With HSE06, we obtain for V₅Ta [No. 164] an E_form of 0.04 eV/atom. Calculations on SrNa₂O₂ [No. 164] with r2SCAN yield an E_form of -2.03 eV/atom. With PET-OMat-S (machine-learned potential), we obtain for Al₂Ni [No. 63] an E_form of -0.37 eV/atom. With r²SCAN+D3(BJ)-ATM, we obtain for ferruccite (NaBF₄) an E_form of -3.19 eV/atom. In experiments on NaBF4 (Cmcm), the formation enthalpy is -1844.7 kJ/mol, or -3.1865 eV/atom (298 K). Calculations on ordered Zr₀.₇₅Ti₀.₂₅S₂ [No. 166] with vdW-DF2 yield an E_form of -1.69 eV/atom. Calculations on Hf2Pb2CGe3 [Pmm2] with PBEsol yield an E_form of 0.49 eV/atom. With rSCAN, we obtain for PdPtRhHf [No. 47] (remark: doubtful: it includes the strain energy of another functional's geometry) an E_form of -0.95 eV/atom. With PET-OMAD-S (machine-learned potential), we obtain for In3P2As [Pmn21] an E_form of -0.20 eV/atom. Calculations on Ti6Ga2N [P-3m1] with r2SCAN yield an E_form of -0.78 eV/atom. Calculations on Ag₈Re [No. 139] with HSE06 yield an E_form of 0.39 eV/atom. With r2SCAN, we obtain for Ga5AsSb4 [Cm] an E_form of -0.26 eV/atom. With mBEEF, we obtain for Mg3Ti4Al [P4/mmm] an E_form of 0.11 eV/atom. With rVV10, we obtain for CoBiS4 [C2/m] an E_form of -0.26 eV/atom. With MS0, we obtain for SrGe₂Te₃ [No. 164] an E_form of -0.56 eV/atom. With PBEsol, we obtain for TaGe2 [P6222] an E_form of -0.32 eV/atom. With r²SCAN+D4, we obtain for ordered InAs₀.₂₅P₀.₇₅ [No. 8] an E_form of -0.36 eV/atom.